Experimentally, VOCl (Pmmn) has a formation enthalpy of -600 kJ/mol, or -2.07 eV/atom (298.15 K). Within PBE+D3(BJ), VOCl (vanadium oxymonochloride) in No. 59 is found to have a formation energy per atom of -1.82 eV atom⁻¹. Within r2SCAN+rVV10, an isolated sheet of beta-molybdenum(IV) telluride (1-layer) (remark: doubtful: it includes the strain energy of another functional's geometry) is found to have a formation energy per atom of -0.21 eV atom⁻¹. Within optB88-vdW, LaScY2O6 in No. 8 is found to have a formation energy per atom of -3.84 eV atom⁻¹. Within rev-vdW-DF2, WMoS4 in Pmma is found to have a formation energy per atom of -1.04 eV atom⁻¹. Experiment gives Gd2O3 (Ia-3) a formation enthalpy of -1817 kJ/mol. Within DFT (PBEsol), hexagonal gadolinium(III) oxide is found to have a formation energy per atom of -3.56 eV atom⁻¹. SnGeS2 in Cm was studied in r2SCAN+rVV10 (remark: doubtful: it includes the strain energy of another functional's geometry), where its formation energy per atom equals -0.35 eV atom⁻¹. Within rev-vdW-DF2, NbWS2Se2 in Cm (remark: doubtful: it includes the strain energy of another functional's geometry) is found to have a formation energy per atom of -0.89 eV atom⁻¹. Within DFT-LDA, ordered In0.2Ga0.4Al0.4P in No. 44 is found to have a formation energy per atom of -0.44 eV atom⁻¹. Pb2ZrNbO6 in No. 83 was studied in DFT (PBE) (remark: doubtful: it includes the strain energy of another functional's geometry), where its formation energy per atom equals -2.19 eV atom⁻¹. Within RPBE, ordered TiTa0.5Nb0.5O4 in No. 71 (remark: doubtful) is found to have a formation energy per atom of -2.72 eV atom⁻¹. Within DFT (PBE), WMo in Cmmm (remark: doubtful: it includes the strain energy of another functional's geometry) is found to have a formation energy per atom of 0.01 eV atom⁻¹. An isolated sheet of ZrTe5 (zirconium pentatelluride) in No. 63 (1-layer) was studied in PBE+D3(BJ), where its formation energy per atom equals -0.38 eV atom⁻¹.